DFT results

Calculations on a free-standing HfO₂ slab (parent phase: polar orthorhombic Pca21, orientation: (100), cation layers: 6) (polar axis: c, adsorbates: none) with r²SCAN+rVV10 (remark: not checked against measurements) yield an effective coordination number (ECN) in cation layer 1 from the surface, top and bottom averaged of 4.9, an effective coordination number (ECN) in cation layer 2 from the surface, top and bottom averaged of 6.2 and an effective coordination number (ECN) in cation layer 3 from the surface, top and bottom averaged of 6.6.
Calculations on a free-standing Hf₀.₅Zr₀.₅O₂ slab (parent phase: polar orthorhombic Pca21, orientation: (001), cation layers: 6) (polar axis c, Hf and Zr in alternate planes, with 1 × (O²⁻ added on the positive face and O²⁻ taken off on the negative face) per 26 Å² cell, faces named by its polarization as cut) with r²SCAN+rVV10 (remark: not checked against measurements; the film left that phase as it relaxed, and what it became depends on the search) yield a CN_eff (cation layer 1 from the polarization's positive face) of 4.9, a CN_eff (cation layer 2 from the polarization's positive face) of 6.4, a CN_eff (cation layer 3 from the polarization's positive face) of 6.6, a CN_eff (cation layer 4 from the polarization's positive face) of 6.6, a CN_eff (cation layer 5 from the polarization's positive face) of 6.4 and a CN_eff (cation layer 6 from the polarization's positive face) of 4.9.
With r²SCAN+rVV10, we obtain for a free-standing (011) film of 8 cation layers cut from polar orthorhombic (Pca21) ZrO2 (polar axis c, at -3% biaxial strain, with 1 × (OH⁻ added on the positive face and H⁺ added on the negative face) per 36 Å² cell) (remark: not checked against measurements; it may have no barrier to the lower form; only metastable) a CN_eff (cation layer 1 from the polarization's positive face) of 5.5, a CN_eff (cation layer 2 from the polarization's positive face) of 6.5, a CN_eff (cation layer 3 from the polarization's positive face) of 6.8, a CN_eff (cation layer 4 from the polarization's positive face) of 6.6, a CN_eff (cation layer 5 from the polarization's positive face) of 6.9 and a CN_eff (cation layer 6 from the polarization's positive face) of 6.9.